Crystal & System & Theory & Result \\
\hline
[Ti(NH2O)(OH)3(H2O)]⁰(aq) & roughly octahedral, singlet, ligand bound by 1 O on N and 1 amine N; ligand, in any protonation state: hydroxylamine & B3LYP-D4/C-PCM with no outer waters & bond length from Ti to the ligand's O on N 1.905 Å; bond length from Ti to the ligand's amine N 2.111 Å; shortest bond length from Ti to hydroxide 1.836 Å; longest bond length from Ti to hydroxide 1.860 Å; bond length from Ti to water 2.581 Å \\
aqueous [Ti(NH2O)(OH)(H2O)4]²⁺ ion & distorted pentagonal bipyramidal, singlet, ligand bound by 1 O on N and 1 amine N; ligand, in any protonation state: hydroxylamine & B3LYP-D4/C-PCM with no outer waters & bond length from Ti to the ligand's O on N 1.884 Å; bond length from Ti to the ligand's amine N 2.054 Å; bond length from Ti to hydroxide 1.787 Å; shortest bond length from Ti to water 2.099 Å; longest bond length from Ti to water 2.158 Å \\